Computed values

With PET-OMat-S (machine-learned potential), we obtain for K2MgCrF6 (space group I4/mmm) (remark: doubtful: the cell and its end members may not have kept one structure) a mixing energy relative to KCrF₃ and KMgF₃ in the C2/m structure of 5.667 meV atom⁻¹. With rev-vdW-DF2, we obtain for the point defect Bi_Mo in NbMoSe₄ (space group P6̄m2) (1-in-4 replacement) a substitution energy of 4.18 eV. Calculations on Cs₂NaTaS₄ (space group Fddd) with DFT (PBEsol) yield a heat of formation of -1.24 eV per atom. Calculations on the point defect As_Si (3-fold site) in WRuSi (space group P31m) (1-in-9 replacement) with DFT (PBEsol) yield a substitution energy of 1.04 eV.